Calculated properties

Q: What does r²SCAN give for tetragonal AlF3 (No. 129)?
A: The average on-site IFC (Al) is 397 N/m and the average on-site IFC (F) is 183 N/m.

Q: What does r2SCAN+U and HSE06 give for tetragonal SnCrBiO6 (No. 102) (remark: signs depend on the cell's orientation)?
A: The e15 component of the piezoelectric stress tensor is 0.04 C m⁻², the e31 component of the piezoelectric stress tensor is 0.07 C m⁻² and the e33 component of the piezoelectric stress tensor is -0.08 C m⁻².

Q: What does r²SCAN give for cubic Rh3La4 (No. 220)?
A: The La-projected mean phonon frequency is 86 cm-1 and the Rh-projected mean phonon frequency is 70 cm-1.

Task: estimate the r²SCAN result for orthorhombic MoZn3N4 (No. 31) (for T = 600 K).
Answer: phonon frequency below which 50% of the heat is carried for a grain size of 100 nm 87 cm-1 and phonon frequency below which 90% of the heat is carried for a grain size of 100 nm 187 cm-1

Q: What does r²SCAN give for monoclinic KBPO4F (No. 9) (for T = 300 K)?
A: The median velocity of phonons carrying heat along the worst-conducting direction is 1.9 km/s and the median phonon lifetime (heat-carrying modes, minimum-κ direction) is 4.2 ps.

Q: What does r²SCAN give for Ba3LaRhO6 (R-3c)?
A: The highest polar LO phonon frequency is 531 cm-1.

Task: estimate the r²SCAN result for monoclinic AuCsSe3 (No. 15).
Answer: hole polaron coupling constant α 1.3 and electron polaron coupling constant α 1.0

Q: What does HSE06+SOC give for orthorhombic FeTaP (No. 62)?
A: The intrinsic carrier concentration ni at T = 300 K is 1.2e+21 per cm³, the intrinsic carrier concentration ni at T = 600 K is 1.2e+21 per cm³ and the intrinsic carrier concentration ni at T = 900 K is 1.4e+21 per cm³.

Q: What does r2SCAN+U give for rhombohedral VSiF6 (No. 148)?
A: The single-axis rms displacement u_rms (V, 298 K) is 0.081 Å, the single-axis rms displacement u_rms (Si, 298 K) is 0.078 Å and the single-axis rms displacement u_rms (F, 298 K) is 0.106 Å.

Task: estimate the HSE06+SOC result for electron carriers in monoclinic BaVO6P (No. 14) (remark: The electrons are so heavy that they may hop rather than move in bands, which the calculation assumes).
Answer: thermopower at 600 K for a doping level of 1e+18 cm⁻³ -762 uV/K, thermopower at 600 K for a doping level of 1e+19 cm⁻³ -564 uV/K, thermopower at 600 K for a doping level of 1e+20 cm⁻³ -365 uV/K and thermopower at 600 K for a doping level of 1e+21 cm⁻³ -162 uV/K

Task: estimate the r²SCAN result for tetragonal Cu2YKO4 (No. 123).
Answer: mean phonon frequency 286 cm-1, Debye temperature θD from the average phonon frequency 549 K, widest gap in the phonon density of states 0 cm-1, zero-point energy 53.2 meV/atom and specific heat capacity at constant volume cV (T = 298 K) 0.523 J/(g K)

Q: What does r²SCAN give for InBF4 (Pnma)?
A: The ω_max is 1143 cm-1, the highest long-wavelength LO phonon frequency ωLO is 1143 cm-1, the mean phonon frequency is 371 cm-1, the Debye temperature θD from the average phonon frequency is 711 K, the widest gap in the phonon density of states is 237 cm-1 and the zero-point energy is 68.9 meV/atom.

Task: estimate the r²SCAN result for tetragonal Ti3B2 (No. 127).
Answer: percentage lattice strain Δa/a at 1% volume dilatation 0.30 and percent c-axis strain at 1% volumetric strain 0.40

Q: What does r2SCAN+SOC give for CuPt-ordered InAs0.5P0.5 (remark: The undoped crystal's own electrons and holes change the coefficient by 10 μV/K or more up to 10¹⁸ per cm³ at 600 K and up to 10¹⁹ at 900 K, and the second set's often at heavier doping and lower temperature too. Those values, of which some even have their sign reversed, hang on the gap, and on giving electrons and holes the same relaxation time. r2SCAN usually makes a gap too narrow. HSE06 gives these bands a gap of 0.74 eV)?
A: The undoped Seebeck coefficient at 300 K in the density-of-states scattering model is -758 uV/K, the undoped Seebeck coefficient at 600 K in the density-of-states scattering model is -362 uV/K and the undoped Seebeck coefficient at 900 K in the density-of-states scattering model is -230 uV/K.

Q: What does r²SCAN give for tetracalcium phosphate (Ca4O9P2)?
A: The high-frequency dielectric constant is 2.82, the ε_ionic is 7.63, the refraction index is 1.68, the optical birefringence is 0.009, the normal-incidence reflectance below the band gap is 0.064 and the high-frequency polarizability α∞ is 17.8 Å³ per formula unit.
Experimentally, it has a refractive index of 1.651 (at 589 nm, middle principal value).

Q: What does r²SCAN give for swedenborgite (Be4NaSbO7) (for T = 300 K)?
A: The phonon thermal conductivity is 18 W/m·K, the phonon thermal conductivity of the isotopically pure crystal is 18 W/m·K, the lattice thermal conductivity of a polycrystal with 100 nm grains is 9.2 W/m·K, the lattice thermal diffusivity is 6.2 mm²/s, the CV per unit volume is 2.90 MJ/(m³ K) and the heat-capacity-weighted mean anharmonic linewidth relative to frequency (%) is 1.5.